Computed values

Q: What does GGA-PBEsol give for the (110) surface of TiNbC2 in P4/mmm (11.0 Å film)?
A: The mean nearest-neighbour (NN) spacing is 2.122 Å, the distance between the top and bottom atomic planes of the slab is 8.857 Å and the minimum atomic pair distance r_min is 2.049 Å.

Q: What does MACE-MPA-0 (machine-learned potential) give for neutral interstitial Li in hexagonal LiO in P-62m (36-atom cell, Li-rich growth conditions)?
A: The energy of formation is -0.67 eV.

Task: estimate the PET-MAD-S 1.6 (machine-learned potential) result for tetragonal GeO2(001) (slab thickness = 5.8 Å).
Answer: E_surf 1.27 J m-2

Q: What does GGA-PBE give for the (100) surface of anatase HfO2 in I41/amd (4.0 Å film)?
A: The E_vac − E_CBM is 2.78 eV.
Experiment gives HfO2 (phase not stated) an electron affinity of 2.5 eV.